With r2SCAN, we obtain for TiPtPd2Si4 (Pm) (remark: doubtful: it relaxed to a cell whose proportions differ from the given one's by over 8%) an E_form of -0.50 eV/atom.

With r2SCAN, we obtain for FeB-type TiSi (Pnma) (+1.2% biaxial strain in the (001) plane) (remark: doubtful) a near-Fermi-level density of states (DOS, window half-width ≈ 0.2 eV) of 0.276 states/eV per atom.

With PBEsol, we obtain for Ge3As4 (P31c) an average volume per atom of 24.3 Å³ per atom.

Calculations on MnFePtPd9 (No. 156) (on the lattice of MnFePtNi9) with optB88-vdW yield a magnetic moment per atom of 0.71 Bohr magnetons per atom.